Crystal & Space group & Case & Method & Quadrupolar coupling constant CQ for nitrogen-14 [MHz] & Voronoi atomic spin population ρ [electrons] \\
\hline
β-Si₃N₄ & P6₃/m, hexagonal & C interstitial (Cᵢ), charge +1, spin 1/2, about C1 symmetry, nucleus: N with 1 C at 1.36 Å and 2 Si at 1.72 Å, 1.36 Å from the atom with the most spin & r²SCAN on HSE06 geometries & -3.50 & 0.051 \\